Simulation summary

r²SCAN+rVV10 shifted to the HSE06 gap gives C10H20N4O4S [P-1] a threshold energy for direct absorption of 1 per micrometer of 4.55 eV, a computed E_onset − E_g of 0.01 eV, a threshold energy for direct absorption of 10 per micrometer of 4.59 eV, a direct absorption coefficient at 589 nm of 0.00 per μm and a maximum theoretical PV efficiency for a 0.5-micrometer-thick absorber (direct absorption only) of 0.0 %.
r²SCAN shifted to the HSE06 gap gives K3PrTb2O6 (potassium praseodymium terbium oxide) [C2/m] (remark: 4f levels left out) a threshold energy for direct absorption of 1 per micrometer of 5.39 eV, a computed E_onset − E_g of 0.11 eV, a threshold energy for direct absorption of 10 per micrometer of 5.59 eV, a direct absorption coefficient at 589 nm of 0.00 per μm and a maximum theoretical PV efficiency for a 0.5-micrometer-thick absorber (direct absorption only) of 0.0 %.
r²SCAN+rVV10 shifted to the HSE06 gap predicts that (UO2)2(C2O4)(OH)2·2H2O [P-1] has a threshold energy for direct absorption of 1 per micrometer of 4.45 eV, a computed E_onset − E_g of 0.20 eV, a threshold energy for direct absorption of 10 per micrometer of 4.59 eV, a direct absorption coefficient at 589 nm of 0.00 per μm and a maximum theoretical PV efficiency for a 0.5-micrometer-thick absorber (direct absorption only) of 0.0 %.
r²SCAN shifted to the HSE06 gap gives K4Er3InO8 (potassium erbium indium oxide) [R-3m] (remark: 4f levels left out) a threshold energy for direct absorption of 1 per micrometer of 4.60 eV, a computed E_onset − E_g of 0.07 eV, a threshold energy for direct absorption of 10 per micrometer of 5.50 eV, a direct absorption coefficient at 589 nm of 0.00 per μm and a maximum theoretical PV efficiency for a 0.5-micrometer-thick absorber (direct absorption only) of 0.0 %.
r²SCAN+rVV10 shifted to the HSE06 gap gives RbNdS2 [R-3m] (remark: 4f levels left out) a threshold energy for direct absorption of 1 per micrometer of 3.62 eV, a computed E_onset − E_g of 0.50 eV, a threshold energy for direct absorption of 10 per micrometer of 3.72 eV, a direct absorption coefficient at 589 nm of 0.00 per μm and a maximum theoretical PV efficiency for a 0.5-micrometer-thick absorber (direct absorption only) of 0.7 %.
r²SCAN+rVV10 shifted to the HSE06 gap predicts that Rb2KRhCl6 (rubidium potassium rhodium chloride) [P-3m1] has a threshold energy for direct absorption of 1 per micrometer of 3.77 eV, a computed E_onset − E_g of 0.26 eV, a threshold energy for direct absorption of 10 per micrometer of 4.86 eV, a direct absorption coefficient at 589 nm of 0.00 per μm and a maximum theoretical PV efficiency for a 0.5-micrometer-thick absorber (direct absorption only) of 0.4 %.
r²SCAN shifted to the HSE06 gap predicts that BaCd(SO4)2 [C2/m] has a threshold energy for direct absorption of 1 per micrometer of 7.26 eV, a computed E_onset − E_g of 0.91 eV, a threshold energy for direct absorption of 10 per micrometer of 7.64 eV, a direct absorption coefficient at 589 nm of 0.00 per μm and a maximum theoretical PV efficiency for a 0.5-micrometer-thick absorber (direct absorption only) of 0.0 %.
r²SCAN shifted to the HSE06 gap+SOC predicts that TlBeBr3 (thallium beryllium bromide) [C2/m] has a threshold energy for direct absorption of 1 per micrometer of 4.33 eV, a computed E_onset − E_g of 0.30 eV, a threshold energy for direct absorption of 10 per micrometer of 4.67 eV, a direct absorption coefficient at 589 nm of 0.00 per μm and a maximum theoretical PV efficiency for a 0.5-micrometer-thick absorber (direct absorption only) of 0.0 %.
r²SCAN+U+rVV10 shifted to the HSE06 gap gives VF4 (vanadium fluoride) [C2/c] a threshold energy for direct absorption of 1 per micrometer of 3.51 eV, a computed E_onset − E_g of 0.37 eV, a threshold energy for direct absorption of 10 per micrometer of 3.61 eV, a direct absorption coefficient at 589 nm of 0.00 per μm and a maximum theoretical PV efficiency for a 0.5-micrometer-thick absorber (direct absorption only) of 1.8 %.
r²SCAN+rVV10 shifted to the HSE06 gap predicts that Rb3SnS3 (rubidium tin sulfide) [C2/m] has a threshold energy for direct absorption of 1 per micrometer of 3.14 eV, a computed E_onset − E_g of 0.03 eV, a threshold energy for direct absorption of 10 per micrometer of 3.38 eV, a direct absorption coefficient at 589 nm of 0.00 per μm and a maximum theoretical PV efficiency for a 0.5-micrometer-thick absorber (direct absorption only) of 3.1 %.
r²SCAN shifted to the HSE06 gap gives SrCu3O4 (strontium copper oxide) [Cmmm] a threshold energy for direct absorption of 1 per micrometer of 3.36 eV, a computed E_onset − E_g of 0.57 eV, a threshold energy for direct absorption of 10 per micrometer of 3.36 eV, a direct absorption coefficient at 589 nm of 0.00 per μm and a maximum theoretical PV efficiency for a 0.5-micrometer-thick absorber (direct absorption only) of 1.6 %.
r²SCAN shifted to the HSE06 gap predicts that LaAlNpO6 (lanthanum aluminum neptunium oxide) [P-31c] has a threshold energy for direct absorption of 1 per micrometer of 3.78 eV, a computed E_onset − E_g of 0.14 eV, a threshold energy for direct absorption of 10 per micrometer of 4.64 eV, a direct absorption coefficient at 589 nm of 0.00 per μm and a maximum theoretical PV efficiency for a 0.5-micrometer-thick absorber (direct absorption only) of 0.3 %.
r²SCAN+rVV10 shifted to the HSE06 gap gives C15H20Cl2NRh [P21/m] a threshold energy for direct absorption of 1 per micrometer of 3.78 eV, a computed E_onset − E_g of 0.01 eV, a threshold energy for direct absorption of 10 per micrometer of 3.99 eV, a direct absorption coefficient at 589 nm of 0.00 per μm and a maximum theoretical PV efficiency for a 0.5-micrometer-thick absorber (direct absorption only) of 0.3 %.
r²SCAN+U shifted to the HSE06 gap gives BaCaVF7 (barium calcium vanadium fluoride) [P21/c] a threshold energy for direct absorption of 1 per micrometer of 6.53 eV, a computed E_onset − E_g of 2.83 eV, a threshold energy for direct absorption of 10 per micrometer of 7.89 eV, a direct absorption coefficient at 589 nm of 0.00 per μm and a maximum theoretical PV efficiency for a 0.5-micrometer-thick absorber (direct absorption only) of 0.1 %.
r²SCAN+rVV10 shifted to the HSE06 gap predicts that C10H8N2 [P21/c] has a threshold energy for direct absorption of 1 per micrometer of 4.03 eV, a computed E_onset − E_g of 0.00 eV, a threshold energy for direct absorption of 10 per micrometer of 4.11 eV, a direct absorption coefficient at 589 nm of 0.00 per μm and a maximum theoretical PV efficiency for a 0.5-micrometer-thick absorber (direct absorption only) of 0.0 %.
r²SCAN shifted to the HSE06 gap gives RbSrSiO3(OH) [P21] a threshold energy for direct absorption of 1 per micrometer of 6.67 eV, a computed E_onset − E_g of 0.93 eV, a threshold energy for direct absorption of 10 per micrometer of 7.34 eV, a direct absorption coefficient at 589 nm of 0.00 per μm and a maximum theoretical PV efficiency for a 0.5-micrometer-thick absorber (direct absorption only) of 0.0 %.
r²SCAN shifted to the HSE06 gap gives NbAsO4 [Pnna] a threshold energy for direct absorption of 1 per micrometer of 4.13 eV, a computed E_onset − E_g of 0.44 eV, a threshold energy for direct absorption of 10 per micrometer of 4.27 eV, a direct absorption coefficient at 589 nm of 0.00 per μm and a maximum theoretical PV efficiency for a 0.5-micrometer-thick absorber (direct absorption only) of 0.0 %.
r²SCAN shifted to the HSE06 gap gives BiBO3 [R3m] a threshold energy for direct absorption of 1 per micrometer of 4.94 eV, a computed E_onset − E_g of 0.47 eV, a threshold energy for direct absorption of 10 per micrometer of 5.07 eV, a direct absorption coefficient at 589 nm of 0.00 per μm and a maximum theoretical PV efficiency for a 0.5-micrometer-thick absorber (direct absorption only) of 0.0 %.
r²SCAN+rVV10 shifted to the HSE06 gap gives RbCdIrCl6 (rubidium cadmium iridium chloride) [P312] a threshold energy for direct absorption of 1 per micrometer of 3.93 eV, a computed E_onset − E_g of 0.08 eV, a threshold energy for direct absorption of 10 per micrometer of 5.50 eV, a direct absorption coefficient at 589 nm of 0.00 per μm and a maximum theoretical PV efficiency for a 0.5-micrometer-thick absorber (direct absorption only) of 0.1 %.
r²SCAN shifted to the HSE06 gap predicts that BaSeO4 [I41/a] has a threshold energy for direct absorption of 1 per micrometer of 6.50 eV, a computed E_onset − E_g of 0.51 eV, a threshold energy for direct absorption of 10 per micrometer of 6.98 eV, a direct absorption coefficient at 589 nm of 0.00 per μm and a maximum theoretical PV efficiency for a 0.5-micrometer-thick absorber (direct absorption only) of 0.0 %.
r²SCAN+rVV10 shifted to the HSE06 gap predicts that Na2HgGeS4 [I-4] has a threshold energy for direct absorption of 1 per micrometer of 3.03 eV, a computed E_onset − E_g of 0.08 eV, a threshold energy for direct absorption of 10 per micrometer of 3.77 eV, a direct absorption coefficient at 589 nm of 0.00 per μm and a maximum theoretical PV efficiency for a 0.5-micrometer-thick absorber (direct absorption only) of 4.2 %.
r²SCAN shifted to the HSE06 gap+SOC predicts that FrLiI2 (francium lithium iodide) [P4/nmm] has a threshold energy for direct absorption of 1 per micrometer of 4.53 eV, a computed E_onset − E_g of 0.20 eV, a threshold energy for direct absorption of 10 per micrometer of 5.38 eV, a direct absorption coefficient at 589 nm of 0.00 per μm and a maximum theoretical PV efficiency for a 0.5-micrometer-thick absorber (direct absorption only) of 0.0 %.
r²SCAN+rVV10 shifted to the HSE06 gap gives C12H7LaN2O7 [Cc] a threshold energy for direct absorption of 1 per micrometer of 3.07 eV, a computed E_onset − E_g of 0.00 eV, a threshold energy for direct absorption of 10 per micrometer of 3.08 eV, a direct absorption coefficient at 589 nm of 0.00 per μm and a maximum theoretical PV efficiency for a 0.5-micrometer-thick absorber (direct absorption only) of 3.8 %.
r²SCAN+rVV10 shifted to the HSE06 gap gives C8H9N5O2S [P-1] a threshold energy for direct absorption of 1 per micrometer of 4.69 eV, a computed E_onset − E_g of 0.01 eV, a threshold energy for direct absorption of 10 per micrometer of 4.80 eV, a direct absorption coefficient at 589 nm of 0.00 per μm and a maximum theoretical PV efficiency for a 0.5-micrometer-thick absorber (direct absorption only) of 0.0 %.